Relaxed structures from a DFT study of these cases:
- the reaction Ni* + Cl* + H2(g) → NiH* + HCl(g) at a top Ni atom (originally bonded to 5 Cl) on NiCl2(10-14)
- the reaction NiH* + Cl* → Ni vacancy + NiHCl(g) at a top Ni atom (originally bonded to 5 Cl) on NiCl2(10-14)
- the reaction Ni* + 2 Cl* → Ni vacancy + NiCl2(g) at a top Ni atom (originally bonded to 5 Cl) on NiCl2(10-14)
- the reaction Ni* + 2 Cl* + H2(g) → Ni vacancy + NiHCl(g) + HCl(g) at a top Ni atom (originally bonded to 5 Cl) on NiCl2(10-14)
- the etch reaction NiCl2(s) + H2(g) → NiHCl(g) + HCl(g) of bulk NiCl2 (R-3m)
- a top Ni atom (originally bonded to 5 Cl) carrying 1 H (the surface has 1 Cl fewer) on NiCl2(10-14)

They can include metastable forms and reference structures, such as a clean host or a free molecule. Learned potentials proposed many of the starting structures, and made any amorphous part.

A slab (Cl47HNi24, net moment 48 μB), relaxed in r2SCAN+rVV10 with the first 18 atoms held:
72
Lattice="12.4831 0 0 -4.6805 11.5724 0 0 0 27.5" pbc="T T F"
Cl 9.55 1.821 6
Cl 6.689 3.749 6
Cl 3.828 5.678 6
Cl 0.968 7.607 6
Cl -1.893 9.536 6
Cl 7.73 11.464 6
Cl 4.924 1.132 6.312
Cl 2.064 3.06 6.312
Cl -0.797 4.989 6.312
Cl 8.825 6.918 6.312
Cl 5.965 8.847 6.312
Cl 3.104 10.775 6.312
Ni 7.295 1.563 6.384
Ni 4.435 3.492 6.384
Ni 1.574 5.42 6.384
Ni -1.287 7.349 6.384
Ni 8.336 9.278 6.384
Ni 5.475 11.207 6.384
Ni 4.858 1.033 8.725
Cl 7.215 1.444 8.703
Ni 2.004 2.969 8.725
Cl 4.362 3.375 8.704
Cl 9.292 4.523 8.735
Ni -0.842 4.913 8.711
Cl 1.515 5.313 8.699
Ni 8.772 6.847 8.712
Cl -1.349 7.255 8.697
Ni 5.903 8.757 8.724
Cl 8.259 9.182 8.699
Ni 3.038 10.676 8.725
Cl 5.394 11.095 8.705
Cl 2.506 0.639 8.765
Cl -0.346 2.581 8.757
Cl 6.423 6.433 8.756
Cl 3.555 8.348 8.765
Cl 0.687 10.275 8.762
Cl 4.805 0.959 11.119
Cl 9.71 2.148 11.146
Cl 1.947 2.899 11.119
Cl 6.934 4.023 11.145
Ni 9.269 4.489 11.117
Cl -0.872 4.859 11.093
Cl 8.733 6.799 11.096
Cl 5.857 8.679 11.118
Cl 2.988 10.6 11.119
Cl 0.07 0.175 11.171
Ni 2.443 0.571 11.16
Ni -0.408 2.519 11.152
Cl 4.038 5.916 11.171
Ni 6.39 6.352 11.152
Cl 1.154 7.859 11.18
Ni 3.514 8.264 11.159
Cl -1.73 9.803 11.181
Ni 0.636 10.201 11.155
Ni 12.405 0.096 13.485
Ni 9.481 2.143 13.451
Ni 7.008 3.803 13.451
Cl 9.281 4.508 13.544
Ni 4.016 5.749 13.485
Ni 1.099 7.735 13.496
Ni -1.824 9.708 13.497
Cl 2.353 0.486 13.562
H 7.746 2.225 13.621
Cl -0.515 2.435 13.551
Cl 6.348 6.227 13.551
Cl 3.467 8.15 13.561
Cl 0.579 10.117 13.56
Cl 4.731 3.543 13.854
Cl 1.745 5.531 13.868
Cl -1.173 7.521 13.884
Cl 8.373 9.482 13.871
Cl 5.409 11.507 13.853
